crystal; space group; case; functional; remark; result
cubic scandium oxide; -; nearest-neighbor In_Sc–Va_Sc pair, minimum-energy geometry along the jump path; GGA-PBEsol; "a rival form or path lies close; not checked against measurements"; "relaxation volume (charge -3, Fermi level at the valence band top) 13.2 Å³; relaxation volume (charge -3, Fermi level at the conduction band bottom) 10.3 Å³"
hexagonal lanthanum oxide; -; nearest-neighbor F_O–Y_La pair, lowest-energy structure taken separately for each charge; HSE06; not checked against measurements; "relaxation volume (charge +1, Fermi level at the valence band top) -3.5 Å³; relaxation volume (charge +1, Fermi level at the conduction band bottom) -2.7 Å³; slope of the formation energy with tensile biaxial strain in the (001) plane (charge +1, Fermi level at the valence band top) 39 meV/%; slope of the formation energy with tensile strain under uniaxial stress along [100] (charge +1, Fermi level at the valence band top, minimum over orientations) 3 meV/%; slope of the formation energy with tensile strain under uniaxial stress along [100] (charge +1, Fermi level at the valence band top, maximum over orientations) 14 meV/%"
rutile germanium dioxide; P42/mnm; Hg_Ge, lowest-energy structure taken separately for each charge; DD-r²SCAN; not checked against measurements; "relaxation volume (charge -1, Fermi level at the valence band top) 15.8 Å³; relaxation volume (charge -1, Fermi level at the conduction band bottom) 7.5 Å³"
monoclinic hafnium oxide; P21/c; nearest-neighbor Ta_Hf–Y_Hf pair, lowest-energy structure taken separately for each charge; DD-r²SCAN; not checked against measurements; "relaxation volume (charge 0) 3.2 Å³; slope of the formation energy with tensile biaxial strain in the (001) plane (charge 0) -57 meV/%; slope of the formation energy with tensile strain under uniaxial stress along [100] (charge 0) -20 meV/%"
gallium nitride; -; nearest-neighbor Mn_Ga–Sn_Ga pair, lowest-energy structure taken separately for each charge; DD-r²SCAN; not checked against measurements; "relaxation volume (charge 0) 10.6 Å³; slope of the formation energy with tensile biaxial strain in the (001) plane (charge 0) -213 meV/%; slope of the formation energy with tensile strain under uniaxial stress along [100] (charge 0, minimum over orientations) -76 meV/%; slope of the formation energy with tensile strain under uniaxial stress along [100] (charge 0, maximum over orientations) -65 meV/%"
aluminum nitride; -; nearest-neighbor Hf_Al–Hf_Al pair, lowest-energy structure taken separately for each charge; HSE06; not checked against measurements; "relaxation volume (charge -1, Fermi level at the valence band top) 20.1 Å³; relaxation volume (charge -1, Fermi level at the conduction band bottom) 13.1 Å³; slope of the formation energy with tensile biaxial strain in the (001) plane (charge -1, Fermi level at the valence band top) -623 meV/%; slope of the formation energy with tensile strain under uniaxial stress along [100] (charge -1, Fermi level at the valence band top, minimum over orientations) -230 meV/%; slope of the formation energy with tensile strain under uniaxial stress along [100] (charge -1, Fermi level at the valence band top, maximum over orientations) -204 meV/%"
sapphire (alumina); -; nearest-neighbor C_Al–Ca_Al pair, lowest-energy structure taken separately for each charge; HSE06; not checked against measurements; "relaxation volume (charge -2, Fermi level at the valence band top) 17.1 Å³; relaxation volume (charge -2, Fermi level at the conduction band bottom) 0.7 Å³; slope of the formation energy with tensile biaxial strain in the (001) plane (charge -2, Fermi level at the valence band top) -708 meV/%; slope of the formation energy with tensile strain under uniaxial stress along [100] (charge -2, Fermi level at the valence band top, minimum over orientations) -354 meV/%; slope of the formation energy with tensile strain under uniaxial stress along [100] (charge -2, Fermi level at the valence band top, maximum over orientations) -173 meV/%"
rock-salt tantalum carbide; -; nearest-neighbor N_C–Va_C pair, minimum-energy geometry along the jump path; RPBE; "a rival form or path lies close; not checked against measurements"; relaxation volume -2.2 Å³
4H-silicon carbide; -; nearest-neighbor Al_Si–O_i pair, lowest-energy structure taken separately for each charge; HSE06; not checked against measurements; "relaxation volume (charge -1, Fermi level at the valence band top) 13.7 Å³; relaxation volume (charge -1, Fermi level at the conduction band bottom) 13.4 Å³; slope of the formation energy with tensile biaxial strain in the (001) plane (charge -1, Fermi level at the valence band top) -439 meV/%; slope of the formation energy with tensile strain under uniaxial stress along [100] (charge -1, Fermi level at the valence band top, minimum over orientations) -243 meV/%; slope of the formation energy with tensile strain under uniaxial stress along [100] (charge -1, Fermi level at the valence band top, maximum over orientations) -35 meV/%"
sinoite (disilicon dinitride oxide); -; nearest-neighbor B_Si–P_Si pair, lowest-energy structure taken separately for each charge; r²SCAN; "the pair may not be bound; not checked against measurements"; "relaxation volume (charge -2, Fermi level at the valence band top) 2.3 Å³; relaxation volume (charge -2, Fermi level at the conduction band bottom) -19.0 Å³; slope of the formation energy with tensile biaxial strain in the (001) plane (charge -2, Fermi level at the valence band top) -76 meV/%; slope of the formation energy with tensile strain under uniaxial stress along [100] (charge -2, Fermi level at the valence band top) -7 meV/%"
zinc-blende GaAs; F-43m; Cr on Ga's site, in its lowest form at each charge; HSE06; -; "relaxation volume (charge +1, Fermi level at the valence band top) 1.6 Å³; relaxation volume (charge +1, Fermi level at the conduction band bottom) 20.3 Å³; slope of the formation energy with tensile biaxial strain in the (001) plane (charge +1, Fermi level at the valence band top) -8 meV/%; slope of the formation energy with tensile strain under uniaxial stress along [110] (charge +1, Fermi level at the valence band top) -4 meV/%"
zirconium silicate; I41/amd; nearest-neighbor F_O–La_Zr pair, lowest-energy structure taken separately for each charge; HSEsol; not checked against measurements; "relaxation volume (charge 0) 16.4 Å³; slope of the formation energy with tensile biaxial strain in the (001) plane (charge 0) -300 meV/%; slope of the formation energy with tensile strain under uniaxial stress along [100] (charge 0, minimum over orientations) -154 meV/%; slope of the formation energy with tensile strain under uniaxial stress along [100] (charge 0, maximum over orientations) -130 meV/%"